Within RPBE//rev-vdW-DF2, the reaction SiI2(a) → SiI(a) + I(a) on IrSi(011), Si termination, b < a < c axis convention (remark: not checked against measurements; an adsorbate has partly split) is found to have a ΔEr (each adsorbed species calculated separately) of -0.01 eV. the reaction Si(CH3)3(N(CH3)2)* → Si(CH3)2(N(CH3)2)* + CH3* on Mo(110) was studied in harmonic transition-state theory on r2SCAN+rVV10//rev-vdW-DF2 (remark: the same calculation in rev-vdW-DF2 missed its lab check on barriers), where its log10(k1/s⁻¹), forward step, T = 200 °C equals 6.8, its log10(k1/s⁻¹), forward step, T = 300 °C equals 7.6, its log10(k1/s⁻¹), forward step, T = 400 °C equals 8.2, its log10 kb (s⁻¹ per site, unit coverages) at 300 °C equals -4.7 and its log10 of the reaction probability per incident gas molecule at 300 °C equals -0.1. gaseous Rh(acac)(CO) (acac: acetylacetonate) was studied in r2SCAN-D4//ωB97X-D3(BJ), where its triplet energy relative to the singlet state equals 41.9 kJ mol⁻¹. the surface step CH3C(C)C(CH3)O* + O* → CH3C(C)C(CH2)O* + OH* on the (0001) face of ruthenium was studied in harmonic transition-state theory on r2SCAN+rVV10//rev-vdW-DF2 (remark: the same calculation in rev-vdW-DF2 missed its lab check on barriers; the barrier may be too low, as DFT didn't follow the whole path), where its log10 of the forward rate constant in site⁻¹ s⁻¹ at 200 °C and unit coverages equals -0.9, its log10 of the forward rate constant in site⁻¹ s⁻¹ at 300 °C and unit coverages equals 1.4, its log10 of the forward rate constant in site⁻¹ s⁻¹ at 400 °C and unit coverages equals 2.9 and its log10 kb (s⁻¹ per site, unit coverages) at 300 °C equals 5.5. Within PBEsol on r2SCAN+rVV10 geometries, substitutional Ti_Hf defect at the (010) 180° domain wall of Pca2_1 Hf0.5Zr0.5O2 (Pbca-like wall with tetragonal mode reversed and polar layers in registry, layered cation order along c, q = 0, defect at (0, 0, 0) in the nonpolar parent cell, one defect per 53 Å² of wall) (remark: not checked against measurements) is found to have a binding energy between defect and domain wall, Eb > 0 for attraction of -0.002 eV and a defect energy offset between the two domains, magnitude of 0.000 eV. Within r2SCAN+rVV10, a free-standing TiO2(100) thin film (rutile, P42/mnm, 6 cation layers) (2×2 surface unit cell, area 54 Å², H2O adsorbed on both sides, 3 on each) (remark: not checked against measurements; sensitive to the arrangement of H; the k-mesh can miss a band edge) is found to have a bulk-referenced electron affinity (average of the two surfaces) of 4.31 eV. Within detailed balance with unit sticking on rev-vdW-DF2, HF adsorbed on Mo/Si-terminated tetragonal MoSi2(110) (remark: this method missed its lab check on binding energies) is found to have a desorption rate constant at 200 °C, log10(k/s⁻¹) of 11.0, a desorption rate constant at 300 °C, log10(k/s⁻¹) of 11.5 and a desorption rate constant at 400 °C, log10(k/s⁻¹) of 11.9. cyclo[CH(SiH)CHCHCHCH]_ads → Cp_ads + SiH_ads on PtSi(011) (Si termination, b < a < c) was studied in RPBE//rev-vdW-DF2 (remark: not checked against measurements), where its ΔEr (each adsorbed species calculated separately) equals 0.32 eV. A Ru substitutional on Mo in 2H-MoTe2 (space group P63/mmc) was studied in r2SCAN+rVV10 (remark: the spin is unsure), where its number of unpaired electrons in the +2 charge state equals 0.0, its number of unpaired electrons in the +1 charge state equals 1, its number of unpaired electrons in the 0 charge state equals 0.0 and its m_loc(Ru), q = +1, PAW-sphere projection equals 0.26 Bohr magnetons. Within RPBE//r2SCAN+rVV10, the reaction HI(g) → I(surface) + 1/2 H2(g) on initially bare Cu(100), after adsorbing 3.9 I per nm² (1.01 nm² cell) (remark: r2SCAN+rVV10 missed its lab check) is found to have a mean reaction energy between zero coverage and this coverage of -1.38 eV. the gas-phase reaction MgF2 + H2O → MgF(OH) + HF was studied in ωB97M(2)//PBE0-D3(BJ) (remark: not checked against measurements), where its ΔrH(298 K) equals 56.8 kJ mol⁻¹. sp²-bonded a-BN with one extra In atom (electron chemical potential at midgap) was studied in HSE06 on r2SCAN geometries (remark: not checked against measurements; the glass is a bond-switching model), where its charge state with the lowest formation energy equals 1 e.